First-principles data

Ag1 Al5 Cu2 Ni1 Ru1 (No. 8) / optB86b-vdW (remark: doubtful: it includes the strain energy of another functional's geometry) / formation energy referenced to the Cm phases of NiAg2Cu2Al5 and NiRu2Cu2Al5: -9.082 meV atom⁻¹